1. Sc4AlN5 (#12), neutral vacancy on the scandium sublattice (site 1 of 2), 30 atoms per supercell, pure elements as reference: r2SCAN+rVV10 (remark: doubtful: it includes the strain energy of another functional's geometry) defect formation energy 9.95 eV
2. (001) rock-salt PbTe surface (#225), film thickness 16.1 Å: PW91 ionization potential 4.41 eV [experimental value: PbTe (Fm-3m): ionisation energy 5 eV (photoemission threshold)]
3. Cs2Pb2I3ClBr2 (#69): SevenNet-0 (machine-learned potential) (remark: doubtful: the cell and its end members may not have kept one structure) formation energy referenced to the P4/mmm phases of CsPbCl2Br and CsPbI2Br 3.92 meV/atom
4. VPBr (#186), two-dimensional crystal, 2L: LDA electronic DOS in a window of about ±0.2 eV centered on the Fermi energy 0.994 states/eV per atom, spin polarization near the Fermi level -6.88 %, max. atomic spin moment m_s 0.206 Bohr magnetons
5. Ti2Zr3N5 (#71): LDA electronic DOS in a window of about ±0.4 eV centered on the Fermi energy 0.367 states/eV per atom
6. HfZrC2 (#166), neutral vacancy on the zirconium sublattice, cell size N_atoms = 28: PBE electronic DOS in a window of about ±0.4 eV centered on the Fermi energy 0.302 states/eV per atom
7. ScTaS6 (#6), neutral vacancy on the sulfur sublattice (site 6 of 6), cell size N_atoms = 32: LDA (remark: doubtful: the moment doesn't fit the electron count, so bands are partly filled on this k-mesh) net magnetic moment of the simulation cell (spin only) 1.391 Bohr magnetons, max. atomic spin moment m_s 0.255 Bohr magnetons
8. NiCu6 (C2/m), (100) surface, 12.6 Å film: PBEsol (remark: doubtful: it includes the strain energy of another functional's geometry) surface energy 1.85 J/m²
9. (100) Co2NiAl surface (#139), film thickness 7.1 Å: PBE surface energy 2.19 J/m²
10. 1T-PtSSe, two-dimensional crystal, 1-layer slab: MS2 (remark: doubtful: it includes the strain energy of another functional's geometry) ΔH_f -0.33 eV per atom
11. MgZn2O3 (P3m1), neutral Mg vacancy (site 2 of 2), 36-atom cell: revPBE (remark: doubtful: the moment doesn't fit the electron count, so bands are partly filled on this k-mesh) net magnetic moment of the simulation cell (spin only) 1.778 Bohr magnetons, max. atomic spin moment m_s 0.343 Bohr magnetons
12. Mg2GeSiO6 (R3), In substituting for Ge, 1 in 4: PBE calculated largest energy gap near the Fermi level 3.744 eV, calculated occupied-unoccupied gap 0.000 eV